Calculated properties

compound  symmetry  system  theory  remark  result
bilayer of α-In2Se3-type Ga2Se3 (fourfold side down) on α-In2Se3-type Ga2Se3 (fourfold side up) in AcBbA BaAcB stacking  -  stacking listed bottom to top, anions in uppercase  r2SCAN+rVV10  not checked against measurements  VBM energy at 0.32 of the Γ→M path referenced to the vacuum level above -6.371 eV; layer 1 contribution to the VBM (layers counted from the bottom) 50 %; layer 2 contribution to the VBM (layers counted from the bottom) 50 %; E_C(Γ) − E_vac,top -5.103 eV; CBM weight on layer 1 from the bottom 50 %; CBM weight on layer 2 from the bottom 50 %
elemental rhodium  #225  Be_Rh at the unstable stacking fault along the 1/6[112̄] slip path on (111)  r2SCAN  not checked against measurements  segregation energy at the site closest to the fault plane (negative = bound) -0.075 eV; Δγ per 1% of sites (dilute random solution estimate) -6.3 mJ/m²
monoclinic gallium sesquioxide  -  N_{O}-Va_{O} associate, charge 0, spin 1/2, on the O site with 3 Ga at a mean 1.91 Å and the O site with 4 Ga at a mean 2.01 Å, about Cs symmetry, nucleus: O with 3 Ga at 1.84 to 1.94 Å, 3.48 Å from the atom with the most spin, mean of 2 alike  HSE06  this charge is never the stable one  oxygen-17 hyperfine interaction tensor eigenvalue closest to zero -6.52 MHz; ¹⁷O HFC principal value A_ii (second largest in magnitude) -6.62 MHz; ¹⁷O HFC principal value A_ii (greatest in magnitude) -10.7 MHz; core contribution to the ¹⁷O Fermi contact term 0.77 MHz
monoclinic HfO2  P21/c  interstitial Ru, charge +3, spin 1/2, about Ci symmetry, nucleus: Ru with 6 O at 1.98 to 2.18 Å and 2 Hf at 2.58 Å, part of the defect and with the most spin  r2SCAN on HSE06 geometries  -  site spin magnetisation (Voronoi-cell integration) 0.759 electrons
AlMeCl2 adsorbed on bare Si(100), with buckled dimers (p(2×2))  -  coverage 0.85 per nm², reacted: split into AlCl2 (on Si) and CH3 (on Si), 1 Al-C bond opened  r2SCAN+rVV10  this method missed its lab check; counts from the monomer, though the vapour can be largely dimers; other products may be lower  reactive chemisorption energy, gas-phase reference (negative = exothermic) -2.56 eV
gaseous Zr(MeCp)Et3  -  -  PBE0-D3(BJ)  -  shortest Zr-C bond length (center to ligand) 2.222 angstrom; maximum Zr-C distance between the central atom and its ligands 2.518 angstrom; intrinsic atomic orbital charge on the central Zr 1.32 e; Bader charge of the central Zr atom 2.11 e
gaseous WBr3  -  -  ωB97M-V//PBE0-D3(BJ)  -  electronic ground-state spin multiplicity 4
Br substitutional at the Se site of freestanding single-layer 1T-ZrSe₂  -  -  HSE06  -  favored charge state with the Fermi energy at the gap centre 1 e; highest thermodynamically stable charge state 1 e; q_min (stable charge states) 0.00 e
a-Ta₂O₅  -  one N2 molecule, deepest energy well in a single cell, centered 2.55 Å from the closest atom of the undisturbed matrix, with a closest contact of 2.50 Å between N and Ta  rev-vdW-DF2 on r2SCAN+rVV10 geometries  not checked against measurements; a learned potential made the glass  ΔE_sol (free gas → dissolved state, negative if exothermic) 0.24 eV
the gas-phase reaction Al(CH3CH(CH2)CH3)2(CH2CHCH2) → Al(CH3CH(CH2)CH3)(CH2CHCH2)(CH3CHCH2) + CH3  -  -  PBE0-D3(BJ)  not checked against measurements  ΔH_rxn at 298 K 314.7 kJ/mol; entropy change of the reaction at 298 K and 1 bar 183 J/(mol K)
SiHF* dissociation into SiH* and F* on Si-terminated C54 TiSi₂(111) with 17.6 Si adatoms per nm²  -  slab area 1.36 × 10⁻¹⁴ cm² per cell  r2SCAN+rVV10//rev-vdW-DF2  the same calculation in rev-vdW-DF2 missed its lab check on clean surfaces' barriers; the layer has a lower arrangement that the search missed; the surface itself rearranges; the layer rearranges into a lower form than its reference; the search may have missed a lower arrangement of the layer  change in transition-state energy from the clean surface, with both energies relative to the gas -0.18 eV
InGaZnO₄ quenched into the amorphous state at 270 K ps⁻¹  -  O atom (neighbours Ga at 1.78 Å (which has 3 O), Ga at 1.90 Å (4 O), In at 2.26 Å (5 O); 2.83 Å from the defect) at an O vacancy (charge +2; the missing O was bonded to 1 In, 1 Ga and 2 Zn; nearest metals In at 2.2 Å, Ga at 2.4 Å, Zn at 2.4 Å, Zn at 2.5 Å and In at 3.6 Å), broadening of 1 eV, energy axis shifted so the ZnO peak matches experiment  LAK with a full core hole on r2SCAN geometries  such values missed their lab check; a learned potential made the glass  O K-edge onset energy (σ = 0.25 Mb) 531.13 eV; centroid energy of the O K-edge absorption spectrum between 528 and 548 eV 538.29 eV; 1st peak energy in O K-XANES (of 4 peaks) 531.6 eV; E_peak (O K-edge XAS, 2nd of 4 peaks) 533.2 eV; O K-edge absorption peak energy (3rd of 4 peaks) 536.9 eV; oxygen K-edge absorption peak energy (4th of 4 peaks) 540.3 eV